Formula  Symmetry  System  Method  Long-time d-shell moment in the paramagnet (maximum over sites) [Bohr magnetons]  Maximum instantaneous local moment of a d shell [Bohr magnetons]  Quasiparticle mass renormalisation
NiAgCu<sub>2</sub>  R3m  (11-20)-oriented surface, 3.9 Å slab  PBEsol+DMFT  0.661  1.018  2.850